First-principles data

We ran DFT-LDA on a neutral vacant Ti site in rhombohedral ZrTiNO (space group #160) (28-atom supercell) and found that its density of states N(E) averaged over approximately EF ± 0.4 eV is 0.368 states/eV per atom.
When a neutral vacant Zr site in trigonal ZrTi2C3 (space group #164) (24-atom supercell) is calculated with r2SCAN meta-GGA, the density of states N(E) averaged over approximately EF ± 0.4 eV is 0.279 states/eV per atom.
We ran SCAN on neutral Al on the Ru site in trigonal RuCu2Al6 (space group #164) (36-atom supercell) and found that its density of states N(E) averaged over approximately EF ± 0.4 eV is 0.325 states/eV per atom.
We ran PW91 on Cd incorporated on the Pb sublattice (next to 13 Li and 1 Pb) in orthorhombic Li7Pb2 (space group #65) (substitution level 1/8) and found that its density of states N(E) averaged over approximately EF ± 0.4 eV is 0.224 states/eV per atom.